DFT results

[transition-state theory on ωB97M-V//r2SCAN+rVV10] amorphous HfO2 film surface with an areal OH density of 6.7/nm², reaction C3H4F3S* → C3H3F3 + S* + H* at a full inhibitor layer of CF3C2H4SH (bound by CF3C2H4SH + OH* → C3H4SF3* + H2O; 3.3 per nm²), 1.19 nm² cell (remark: r2SCAN+rVV10 missed its lab check on layers' densities and losses; one patch of a glass that a learned potential made; the loss may only thin the layer; with estimated vibrations): log10 of the net rate per site in s⁻¹ at 150 °C, for this reaction in the absence of competing ones = -12.2, log10 of the net rate per site in s⁻¹ at 250 °C, for this reaction in the absence of competing ones = -7.4, log10 of the net rate per site in s⁻¹ at 350 °C, for this reaction in the absence of competing ones = -4.2, log10 of the net rate per site in s⁻¹ at 450 °C, for this reaction in the absence of competing ones = -1.8
[transition-state theory on optB88-vdW//r2SCAN+rVV10] clean Ru(0001), tricarbonyl(trimethylenemethane)ruthenium adsorbed on a full inhibitor layer of hexafluoroacetylacetone (enol) (bound by Hhfac → C5HO2F6* + ½ H2; 2.5 per nm²), 1.57 nm² cell (remark: not checked against measurements; with estimated vibrations): log10 k_des (k_des in s⁻¹) for desorption of the intact molecule at 150 °C = 11.9, log10 k_des (k_des in s⁻¹) for desorption of the intact molecule at 250 °C = 13.0
[r2SCAN+rVV10] methylated amorphous SiO2 (a model of SiOCH), with 2.8 Si-CH3 and 1.4 OH per nm², carrying the product of O-H* + Mo(C6H6)2 → O-Mo(C6H6)(C6H6·H)*, reaction Mo(C6H6)(C6H6·H)* + H2 → MoH(C6H6)* + C6H6·H2, 1.45 nm² cell (remark: not checked against measurements; a lower path may exist; one patch of a glass that a learned potential made; the slab may have a lower form): activation barrier from the adsorbed state = 0.86 eV, apparent barrier (transition state vs. separated reactants) = 0.80 eV
[transition-state theory on optB88-vdW//r2SCAN+rVV10] clean W(110), reaction Hf(NMe2)4 → C8H23HfN4* + H* (by C-H scission; Hf(NMe2)4 = tetrakis(dimethylamido)hafnium) at a full inhibitor layer of aniline (bound by aniline → C6H6N* + ½ H2; 2.7 per nm²), less one molecule per cell,, 1.48 nm² cell, gas at 10 Pa (remark: not checked against measurements; with estimated vibrations): log10[k(250 °C)/s⁻¹] for the adsorbed precursor state reacting = 2.5
[transition-state theory on optB88-vdW//r2SCAN+rVV10] clean Cu(100), reaction C5H14NSi* → CH2* + C4H12NSi* at a full inhibitor layer of (dimethylamino)trimethylsilane (bound by SiMe3(NMe2) → SiC5H14N* + ½ H2; 2.0 per nm²), 1.01 nm² cell (remark: r2SCAN+rVV10 missed its lab check on layers' densities and losses; an unconfirmed saddle; with estimated vibrations): Arrhenius activation energy Ea,f of the forward step, T = 250 °C = 1.12 eV, log10 of the forward rate coefficient in s⁻¹ at 250 °C = 2.7, log10 of the forward rate per site in s⁻¹ at 250 °C, ignoring the reverse reaction = 2.3
[rev-vdW-DF2//r2SCAN+rVV10] Si(100)-(2×1), with one Cl on each dimer atom, reaction MoCl5 → MoCl4* + Cl* (opening one of the surface's Si-Si bonds), 1.18 nm² cell (remark: r2SCAN+rVV10 missed its lab check on barriers; a spin crossing wasn't calculated): activation barrier from the adsorbed state = 1.78 eV, apparent barrier (transition state vs. separated reactants) = 1.43 eV
[transition-state theory on r2SCAN+rVV10] bare TiN(100), tricarbonyl(1,3-cyclohexadiene)ruthenium adsorbed on a full inhibitor layer of trimethoxy(propyl)silane (bound by Si(nPr)(OMe)3 → SiC5H13O2* + CH3O*; 1.7 per nm²), less one molecule per cell,, 1.78 nm² cell (remark: not checked against measurements; with estimated vibrations): Arrhenius activation energy Ea,des for desorption of the intact molecule, T = 250 °C = 1.09 eV, log10 of the pre-exponential factor for molecular desorption in s⁻¹ at 250 °C = 19.8, log10 k_des (k_des in s⁻¹) for desorption of the intact molecule at 150 °C = 6.8, log10 k_des (k_des in s⁻¹) for desorption of the intact molecule at 250 °C = 9.3, log10 k_des (k_des in s⁻¹) for desorption of the intact molecule at 350 °C = 11.0
[transition-state theory on r2SCAN+rVV10] clean Mo(110), reaction [C6H6N]* + Si(OH)(OtBu)3 → OH* + [C6H6N]Si(OtBu)3* (Si(OH)(OtBu)3 = tris(tert-butoxy)(hydroxy)silane) at a full inhibitor layer of aniline (bound by aniline → C6H6N* + ½ H2; 2.6 per nm²), 1.54 nm² cell, gas at 10 Pa (remark: not checked against measurements; with estimated vibrations): Arrhenius activation energy of the reaction from the adsorbed state at 250 °C = 2.41 eV, log10 of the prefactor of the reaction from the adsorbed state in s⁻¹ at 250 °C = 12.2, log10[k(250 °C)/s⁻¹] for the adsorbed precursor state reacting = -11.0, log10 of the reverse rate constant in s⁻¹ at 250 °C = -0.3, log10 of the forward rate per site in s⁻¹ at 250 °C, ignoring the reverse reaction = -18.0
[r2SCAN+rVV10] OH-covered wurtzite CoO(0001) (5.7 bridging OH/nm²) as a model for the native oxide on Co, reaction C4H9S* + H2O → BuSH + OH* at a full inhibitor layer of butanethiol (bound by BuSH + OH* → C4H9S* + H2O; 5.7 per nm²), 1.40 nm² cell: O-Co distance of the bond formed in the reaction, in the product geometry = 1.93 angstrom
[r2SCAN+rVV10] W-terminated WC(0001), bare, reaction Hf(NEtMe)4 → C12H31HfN4* + H* (by C-H scission; Hf(NEtMe)4 = tetrakis(ethylmethylamido)hafnium), 0.88 nm² cell (remark: this method missed its lab check on barriers; a lower, reacted state exists; crowded by its periodic images): activation barrier from the adsorbed state = 0.41 eV
[r2SCAN+rVV10] model ruthenium native oxide, disordered RuO2 on Ru(0001), OH density 3.8 per nm², reaction Ru(EtCp)2 → C14H17Ru* + H* (by C-H scission, and then H2O leaves to the gas; Ru(EtCp)2 = bis(ethylcyclopentadienyl)ruthenium) at a full inhibitor layer of pyridine (bound by pyridine → pyridine*; 1.9 per nm²), less one molecule per cell,, 1.57 nm² cell (remark: not checked against measurements; one patch of a glass that a learned potential made): E(adsorbed products) − E(separated reactants) = -0.96 eV, net reaction energy with reactants and products at infinite separation = 0.17 eV
[transition-state theory on HSE06-D3(BJ)//r2SCAN+rVV10] a-Si3N4 with 4.3 NH2/nm² and 4.3 NH/nm², HfCl4 adsorbed on a full inhibitor layer of octylphosphonic acid (bound by OctPO3H2 + NH2* → PC8H18O3* + NH3; 4.3 per nm²), less one molecule per cell,, 1.16 nm² cell, gas at 10 Pa (remark: not checked against measurements; one patch of a glass that a learned potential made; the reference layer relaxed to a lower form; the slab has a lower form; with estimated vibrations): log10 θeq of the intact molecule at 250 °C, neglecting reactions = -9.4
[transition-state theory on r2SCAN+rVV10] amorphous Al2O3 with 7.2 F per nm², tricarbonyl(trimethylenemethane)ruthenium adsorbed on a full inhibitor layer of (dimethylamino)trimethylsilane (bound by SiMe3(NMe2) → SiMe3(NMe2)*; 0.9 per nm²), 1.11 nm² cell (remark: not checked against measurements; one patch of a glass that a learned potential made; the slab has a lower form; with estimated vibrations): Arrhenius activation energy Ea,des for desorption of the intact molecule, T = 250 °C = 0.79 eV, log10 of the pre-exponential factor for molecular desorption in s⁻¹ at 250 °C = 17.6, log10 k_des (k_des in s⁻¹) for desorption of the intact molecule at 150 °C = 8.1, log10 k_des (k_des in s⁻¹) for desorption of the intact molecule at 250 °C = 9.9, log10 k_des (k_des in s⁻¹) for desorption of the intact molecule at 350 °C = 11.2
[transition-state theory on rev-vdW-DF2//r2SCAN+rVV10] bare Co(0001), reaction CoCp(CO)2 → Co(C5H5)(CO)* + CO* (CoCp(CO)2 = dicarbonyl(cyclopentadienyl)cobalt) at a full inhibitor layer of (dimethylamino)trimethylsilane (bound by SiMe3(NMe2) → SiC5H14N* + ½ H2; 2.0 per nm²), less one molecule per cell,, 1.47 nm² cell, gas at 10 Pa (remark: not checked against measurements; with estimated vibrations): Arrhenius activation energy of the reaction from the adsorbed state at 250 °C = 0.23 eV, log10[k(250 °C)/s⁻¹] for the adsorbed precursor state reacting = 10.9, log10 of the reverse rate constant in s⁻¹ at 250 °C = 8.6, log10 of the forward rate per site in s⁻¹ at 250 °C, ignoring the reverse reaction = 4.2
[r2SCAN+rVV10] hydroxylated monoclinic ZrO2(-111), with 4.5 bridging OH per nm², carrying the product of O-H* + Ru(EtCp)(dmpd) → O-Ru(EtCp)* + Hdmpd, reaction Ru(EtCp)* + H2 → RuH* + EtCpH, 1.33 nm² cell (remark: not checked against measurements): net reaction energy with reactants and products at infinite separation = 2.93 eV
[transition-state theory on rev-vdW-DF2//r2SCAN+rVV10] clean Pt(111), reaction C5H7O2* + H2 → Hacac + H* at a full inhibitor layer of acetylacetone (enol) (bound by Hacac → C5H7O2* + ½ H2; 2.4 per nm²), 1.67 nm² cell, gas at 10 Pa (remark: r2SCAN+rVV10 missed its lab check on layers' densities and losses): activation energy from the local Arrhenius slope for gaseous product desorption at 250 °C = 0.77 eV, log10 k_des (k_des in s⁻¹) for the gaseous product at 250 °C = 10.7
[optB88-vdW//r2SCAN+rVV10] bare cubic TaN(100), distorted, MoO2Cl2 adsorbed on a full inhibitor layer of aniline (bound by aniline → C6H6N* + ½ H2; 3.9 per nm²), 1.54 nm² cell (remark: not checked against measurements; its electronic state is in doubt; the adsorbed precursor is ionized, so this holds only at about one per cell; the ideal slab's distortion is peculiar to this cell): molecular adsorption energy (negative if bound) = -1.40 eV